Computed values

| crystal | functional | remark | result |
|---|---|---|---|
| Ag<sub>2</sub>BaS<sub>2</sub> (10-11) [P-3m1] covered by PbS (100) [Fm-3m] | r2SCAN+rVV10 with HSE06 band edges | this method missed its lab check | conduction band offset ΔE<sub>c</sub> (positive if lower in Ag<sub>2</sub>BaS<sub>2</sub>) -0.96 eV |
| R-3c GaF3(10-14) on Fm-3m PbTe(100) | r2SCAN+rVV10 with HSE06 band edges | this method missed its lab check | conduction band offset ΔE<sub>c</sub> (positive if lower in PbTe) -0.58 eV |
| PbTe (100) [Fm-3m] covered by ScAlN<sub>2</sub> (010) [Pmc2<sub>1</sub>] [wurtzite (10-10)] | r2SCAN+rVV10 with HSE06 band edges | this method missed its lab check | conduction band offset ΔE<sub>c</sub> (positive if lower in PbTe) 2.83 eV |
| PbTe (111) [Fm-3m] covered by ScTaO<sub>4</sub> (010) [P2/c] | r2SCAN+rVV10 with HSE06 band edges | this method missed its lab check | conduction band offset ΔE<sub>c</sub> (positive if lower in PbTe) 2.22 eV |
| Ge<sub>4</sub>As<sub>2</sub>Te<sub>7</sub> (0001) [R-3m] covered by BiF<sub>3</sub> (101) [Pnma] | r2SCAN+rVV10 with HSE06 band edges | this method missed its lab check | conduction band offset ΔE<sub>c</sub> (positive if lower in Ge<sub>4</sub>As<sub>2</sub>Te<sub>7</sub>) 0.68 eV |
| BiAlO<sub>3</sub> (11-20) [R3c] covered by TaRuSb (110) [F-43m] | r2SCAN+rVV10 with HSE06 band edges | - | conduction band offset ΔE<sub>c</sub> (positive if lower in BiAlO<sub>3</sub>) -0.08 eV |
| CsPbCl<sub>3</sub> (110) [Pm-3m] covered by MgAl<sub>2</sub>O<sub>4</sub> (110) [Fd-3m] | r2SCAN+rVV10 with HSE06 band edges | this method missed its lab check | conduction band offset ΔE<sub>c</sub> (positive if lower in CsPbCl<sub>3</sub>) 3.32 eV |
| Pnma CaTiO3(100) on Fm-3m PbSe(110) | r2SCAN+rVV10 with HSE06 band edges | this method missed its lab check | conduction band offset ΔE<sub>c</sub> (positive if lower in PbSe) 0.62 eV |
| P63/m Si3N4(10-10) on R-3m Bi2GeTe4(0001) | r2SCAN+rVV10 with HSE06 band edges | this method missed its lab check | conduction band offset ΔE<sub>c</sub> (positive if lower in Bi<sub>2</sub>GeTe<sub>4</sub>) 4.09 eV |
| R-3m TlErS2(0001) on P21/m Bi2In4S9(101) | r2SCAN+rVV10 with HSE06 band edges | 4f levels left out; this method missed its lab check | conduction band offset ΔE<sub>c</sub> (positive if lower in Bi<sub>2</sub>In<sub>4</sub>S<sub>9</sub>) 0.88 eV |
| Ag<sub>2</sub>BaS<sub>2</sub> (10-11) [P-3m1] covered by Bi<sub>12</sub>SiO<sub>20</sub> (110) [I23] | r2SCAN+rVV10 with HSE06 band edges | this method missed its lab check | conduction band offset ΔE<sub>c</sub> (positive if lower in Ag<sub>2</sub>BaS<sub>2</sub>) 0.09 eV |
| BaZrO<sub>3</sub> (100) [Pm-3m] covered by TlBiS<sub>2</sub> (10-14) [R-3m] | r2SCAN+rVV10 with HSE06 band edges | this method missed its lab check | conduction band offset ΔE<sub>c</sub> (positive if lower in BaZrO<sub>3</sub>) -2.24 eV |
| GeSb<sub>2</sub>Te<sub>4</sub> (0001) [R-3m] covered by La<sub>2</sub>O<sub>3</sub> (01-11) [P-3m1] | r2SCAN+rVV10 with HSE06 band edges | this method missed its lab check | conduction band offset ΔE<sub>c</sub> (positive if lower in GeSb<sub>2</sub>Te<sub>4</sub>) 3.49 eV |
| MgGeP<sub>2</sub> (100) [I-42d] covered by Ba<sub>2</sub>BiSbO<sub>6</sub> (10-11) [R-3] | r2SCAN+rVV10 with HSE06 band edges | this method missed its lab check | conduction band offset ΔE<sub>c</sub> (positive if lower in MgGeP<sub>2</sub>) 0.06 eV |
| C2/c BiVO4(010) on Pnma GeSe(001) | r2SCAN+rVV10 with HSE06 band edges | this method missed its lab check | conduction band offset ΔE<sub>c</sub> (positive if lower in GeSe) -0.79 eV |
| Nb<sub>2</sub>O<sub>5</sub> (111) [C2/c] covered by Si (111) [Fd-3m] | r2SCAN+rVV10 with HSE06 band edges | this method missed its lab check | conduction band offset ΔE<sub>c</sub> (positive if lower in Nb<sub>2</sub>O<sub>5</sub>) 0.19 eV |
| BiInO<sub>3</sub> (010) [Pna2<sub>1</sub>] covered by AlSb (110) [F-43m] | r2SCAN+rVV10 with HSE06 band edges | - | conduction band offset ΔE<sub>c</sub> (positive if lower in BiInO<sub>3</sub>) 0.25 eV |
| GaP (111)B [F-43m] covered by PbI<sub>2</sub> (0001) [P6<sub>3</sub>mc] [4H polytype] | r2SCAN+rVV10 with HSE06 band edges | this method missed its lab check | conduction band offset ΔE<sub>c</sub> (positive if lower in GaP) -2.24 eV |
| Fm-3m PbSe(111) on Pc Ag2ZnSiS4(010) | r2SCAN+rVV10 with HSE06 band edges | this method missed its lab check | conduction band offset ΔE<sub>c</sub> (positive if lower in Ag<sub>2</sub>ZnSiS<sub>4</sub>) -0.55 eV |
| F-43m AlAs(110) on Pna21 BiInO3(100) | r2SCAN+rVV10 with HSE06 band edges | - | conduction band offset ΔE<sub>c</sub> (positive if lower in BiInO<sub>3</sub>) -0.39 eV |
| R-3m NiBr2(0001) on Fm-3m PbS(111) | r2SCAN+rVV10 with HSE06 band edges | this method missed its lab check | conduction band offset ΔE<sub>c</sub> (positive if lower in PbS) 0.62 eV |
| Bi<sub>2</sub>O<sub>2</sub>Se (101) [I4/mmm] covered by KLaO<sub>2</sub> (0001) [R-3m] | r2SCAN+rVV10 with HSE06 band edges | this method missed its lab check | conduction band offset ΔE<sub>c</sub> (positive if lower in Bi<sub>2</sub>O<sub>2</sub>Se) 3.16 eV |
| YInO<sub>3</sub> (11-20) [P6<sub>3</sub>cm] covered by Bi<sub>2</sub>S<sub>3</sub> (100) [Pnma] | r2SCAN+rVV10 with HSE06 band edges | - | conduction band offset ΔE<sub>c</sub> (positive if lower in YInO<sub>3</sub>) -1.24 eV |
| Bi<sub>2</sub>Te<sub>2</sub>S (0001) [R-3m] covered by HfS<sub>2</sub> (0001) [P-3m1] | r2SCAN+rVV10 with HSE06 band edges | this method missed its lab check | conduction band offset ΔE<sub>c</sub> (positive if lower in Bi<sub>2</sub>Te<sub>2</sub>S) 0.27 eV |
| BiS<sub>2</sub> (10-1) [C2/m] covered by BaTiO<sub>3</sub> (100) [P4mm] | r2SCAN+rVV10 with HSE06 band edges | this method missed its lab check | conduction band offset ΔE<sub>c</sub> (positive if lower in BiS<sub>2</sub>) 0.24 eV |
| BiOF (001) [P4/nmm] covered by AlInAs<sub>2</sub> (001) [P-4m2] [zincblende (100)] | r2SCAN+rVV10 with HSE06 band edges | this method missed its lab check | conduction band offset ΔE<sub>c</sub> (positive if lower in BiOF) 0.59 eV |
| CaO<sub>2</sub> (001) [I4/mmm] covered by ZrO<sub>2</sub> (100) [Pca2<sub>1</sub>] | r2SCAN+rVV10 with HSE06 band edges | this method missed its lab check | conduction band offset ΔE<sub>c</sub> (positive if lower in CaO<sub>2</sub>) -0.28 eV |
| BiF<sub>3</sub> (100) [Pnma] covered by GeS (100) [Pnma] | r2SCAN+rVV10 with HSE06 band edges | this method missed its lab check | conduction band offset ΔE<sub>c</sub> (positive if lower in BiF<sub>3</sub>) -0.72 eV |
| P4/nmm BaZrN2(001) on Pbca PdSe2(001) | r2SCAN+rVV10 with HSE06 band edges | - | conduction band offset ΔE<sub>c</sub> (positive if lower in PdSe<sub>2</sub>) 1.51 eV |
| Ca<sub>3</sub>WO<sub>6</sub> (001) [P2<sub>1</sub>/c] covered by Pb<sub>2</sub>ZrTiO<sub>6</sub> (110) [I4mm] [perovskite (100)] | r2SCAN+rVV10 with HSE06 band edges | this method missed its lab check | conduction band offset ΔE<sub>c</sub> (positive if lower in Ca<sub>3</sub>WO<sub>6</sub>) -0.23 eV |
| BaTiO<sub>3</sub> (100) [Amm2] covered by InAs (100) [F-43m] | r2SCAN+rVV10 with HSE06 band edges | this method missed its lab check | conduction band offset ΔE<sub>c</sub> (positive if lower in BaTiO<sub>3</sub>) -0.17 eV |
| Cmc21 Ag5SbS4(110) on R-3m GeSb2Te4(0001) | r2SCAN+rVV10 with HSE06 band edges | this method missed its lab check | conduction band offset ΔE<sub>c</sub> (positive if lower in GeSb<sub>2</sub>Te<sub>4</sub>) -0.02 eV |